Bi2Sb2SeTe4S, sheet by DFT (PBE) => calculated band gap 0.72 eV
AgHf2N3 (R-3m), (11-20) surface, 9.8 Å film by DFT (PBE) (remark: doubtful: it includes the strain energy of another functional's geometry) => surface energy 1.72 J/m2
monoclinic ordered Cd0.8Zn0.2Te (No. 8), point defect Br_Te (site 5 of 5), substituted fraction x = 1/15 by DFT (PBEsol) => substitution energy 0.34 eV
rhombohedral ordered Hf0.25Zr0.5Ti0.25N (No. 160) by DFT (r2SCAN) => lattice constant a 3.179 Å, lattice constant c 31.05 Å
cubic ordered RbCd0.5Hg0.5F3 (No. 225) by SevenNet-0 (machine-learned potential) => bulk modulus 51 GPa
trigonal ordered HfTe0.25Se1.5S0.25 (No. 156) by rev-vdW-DF2 => hole mass (harmonic mean over directions) 0.249 m_e, energy of mixing from Hf2Se3S and Hf2TeSe3 in the P-3m1 structure 0.332 meV/atom
rhombohedral TiTaCN(11-20) surface (No. 160), 6.1 Å thick film by DFT (PBE) (remark: doubtful: it includes the strain energy of another functional's geometry) => surface energy 3.10 J/m2
rhombohedral ScLaBiAlO6 (No. 146) by DFT (r2SCAN) => electron effective mass 0.48 m_e
Sn2Ge3Si3 (P3m1) by PET-OMat-S (machine-learned potential) => shear modulus (Hill average) 36.08 GPa, Young's modulus (Hill average) 89.56 GPa, elastic constant C11 107.0 GPa, elastic constant C12 36.49 GPa, elastic constant C13 25.46 GPa, elastic constant C33 130.1 GPa
monoclinic AlTaO4(010) surface (No. 15), 5.0 Å thick film by HSE06@PBE => electron affinity 3.15 eV
Te-I(0001) surface, 9.9 Å thick film by PBE+D3(BJ) (remark: doubtful: it includes the strain energy of another functional's geometry) => surface energy 0.61 J/m2
Sn4S6TeSe (Pm) by PBE+D3(BJ) => bulk modulus 29 GPa
ScIn2Al3Mg3O12 (Cm) by hybrid DFT (HSE06) (remark: doubtful: it includes the strain energy of another functional's geometry) => energy of mixing from InAlMgO4 and ScAlMgO4 in the R3m structure 9.433 meV/atom
monoclinic ScBiSb2Te6 (No. 6), 2D sheet, thickness of 2 layers by PBE+D3(BJ) (remark: doubtful) => electron affinity 4.95 eV
trigonal ZrTaC2 (No. 164), point defect Hf_Zr (site 2 of 2), substituted fraction x = 1/9 by DFT (PBEsol) => lattice constant a 3.216 Å, lattice constant c 15.75 Å, mean distance from the doped site to its 6 nearest neighbours 2.298 Å, change in volume per atom -0.157 %
orthorhombic Au2PbPSb (No. 38) by DFT (PBEsol) => volume 25.2 Å³/atom